Calculated properties

| crystal | system | functional | remark | distance from the attacked Si to the molecule's O [Å] |
|---|---|---|---|---|
| hydrogenated amorphous silicon carbonitride (a-SiCN:H, 39 at.% H, Si36N22C28H54 cell) | reaction Si-CH3 + CH3OH → Si-OCH3 + CH4 of one molecule with one Si-CH3 bond, at one 1.86 Å bond picked for a low product, with the attacked Si bonded to 1 H, 2 N and 1 C, and the leaving C to 3 H and 1 Si at angles of 105°, 107° and 120° to the bond, in the product | r2SCAN+rVV10 | the glass is a bond-switching model | 1.63 |